Computed values

According to DFT (r2SCAN), the 24 Zn atoms in amorphous phase of In-Ga-Zn-O with 3:1:2 cation stoichiometry (pristine structure from quench run 2) (remark: not checked against measurements; a learned potential made the glass) has a standard deviation of per-atom Zn 1s binding-energy shifts in the initial-state approximation of 0.20 eV, a lowest Zn 1s binding energy relative to the mean over Zn atoms (initial state) of -0.35 eV and a most positive initial-state Zn 1s chemical shift from the average binding energy of these zinc atoms of 0.42 eV.

According to DFT (r2SCAN), the 6 Zn atoms in amorphous phase of In-Ga-Zn-O with 10:1:1 cation stoichiometry (pristine structure from quench run 3) (remark: not checked against measurements; a learned potential made the glass) has a standard deviation of per-atom Zn 1s binding-energy shifts in the initial-state approximation of 0.27 eV, a lowest Zn 1s binding energy relative to the mean over Zn atoms (initial state) of -0.49 eV and a most positive initial-state Zn 1s chemical shift from the average binding energy of these zinc atoms of 0.43 eV.

At the DFT (r2SCAN) level, the 54 Zn atoms in amorphous In-Zn mixed oxide with a molar In-to-Zn ratio of 1:3 (pristine structure from quench run 3) (remark: not checked against measurements; a learned potential made the glass) shows a standard deviation of per-atom Zn 1s binding-energy shifts in the initial-state approximation of 0.31 eV, a lowest Zn 1s binding energy relative to the mean over Zn atoms (initial state) of -0.77 eV and a most positive initial-state Zn 1s chemical shift from the average binding energy of these zinc atoms of 0.88 eV.

According to DFT (r2SCAN), the 18 Zn atoms in amorphous phase of In-Ga-Zn-O with 1:2:1 cation stoichiometry (pristine structure from quench run 3) (remark: not checked against measurements; a learned potential made the glass) has a standard deviation of per-atom Zn 1s binding-energy shifts in the initial-state approximation of 0.33 eV, a lowest Zn 1s binding energy relative to the mean over Zn atoms (initial state) of -0.43 eV and a most positive initial-state Zn 1s chemical shift from the average binding energy of these zinc atoms of 0.74 eV.